DFT results

trigonal BGaNSb (P3m1, No. 156), neutral N_i, 36-atom host supercell; PBEsol; density of states within about 0.4 eV of the Fermi level: 0.154 states/eV per atom
Y2AlSnSi2 (C2/m), (010) surface, 8.3 Å film; PBE; calculated band gap: 0.00 eV
trigonal As2S6TiTl2 (P-3, No. 147), (10-10) facet, slab thickness = 5.7 Å; r²SCAN (remark: doubtful: it includes the strain energy of another functional's geometry); surface energy: 0.31 J/m²
rhombohedral N2TiZr (R-3m, No. 166), neutral V_Ti, 28-atom host supercell; r²SCAN; mean outward shift of the defect site's first shell of neighbours: 0.120 Å; largest shift of a host atom: 0.127 Å
orthorhombic GeMoSi3W (Amm2, No. 38), (010) facet, slab thickness = 4.6 Å; PBEsol (remark: doubtful: it includes the strain energy of another functional's geometry); surface energy: 2.29 J/m²
tetragonal Pd5Ti3 (P4/mmm, No. 123), (110) facet, slab thickness = 4.7 Å; r²SCAN; density of states within about 0.2 eV of the Fermi level: 0.939 states/eV per atom
hexagonal GaTi2 (P63/mmc, No. 194), (10-10) facet, slab thickness = 15.5 Å; PBEsol; work function: 3.92 eV
alpha-Ga2O3; revTPSS; calculated smallest direct gap: 2.640 eV [lab value: smallest direct gap = 5.32 eV (corundum)]
monoclinic AuNi2 (C2/m, No. 12), (100) facet, slab thickness = 19.6 Å; MACE-MPA-0 (machine-learned potential); surface energy: 0.95 J/m²
monoclinic AsSSe2Tl3 (Cm, No. 8), (010) facet, slab thickness = 9.6 Å; HSE06@PBE; calculated band gap: 1.93 eV
hexagonal AlNW2 (P63/mmc, No. 194); PBE; density of states within about 0.4 eV of the Fermi level: 0.563 states/eV per atom
tetragonal GeSiW (I4mm, No. 107), neutral W_Ge, 27-atom host supercell; PBEsol; mean outward shift of the defect site's first shell of neighbours: -0.015 Å; largest shift of a host atom: 0.060 Å
rhombohedral GeSb2Te4 (R3m, No. 160), Sn_Sb (site 2 of 2), 1/8 substitution; WC (remark: doubtful: it includes the strain energy of another functional's geometry); substitution energy: -0.52 eV
orthorhombic LaO7TaY2 (Cmcm, No. 63); PBEsol; calculated band gap: 3.57 eV
CrPSe4 (C2/m), sheet, 1 layer; HSE06; electron affinity: 4.85 eV
tetragonal Ga2In3 (I4/mmm, No. 139), Sn_In (12-fold site), 1/15 substitution; PBE; lattice constant a: 3.301 Å; lattice constant c: 21.92 Å; mean distance from the doped site to its 12 nearest neighbours: 3.394 Å; change in volume per atom: 0.273 %